First-principles data

1. baddeleyite-type HfO<sub>2</sub>, Sr<sub>Hf</sub>, charge -1, spin 1/2, about C1 symmetry, nucleus: Hf with 7 O at 2.04 to 2.21 Å, 3.09 Å from the atom with the most spin: DD-PBE0 on HSE06 geometries (remark: this charge is never the stable one; the isotropic part lacks core polarization) ¹⁷⁷Hf Fermi contact hyperfine interaction -6.57 MHz, ¹⁷⁷Hf anisotropic hyperfine parameter b (A∥ = a + 2b) -0.28 MHz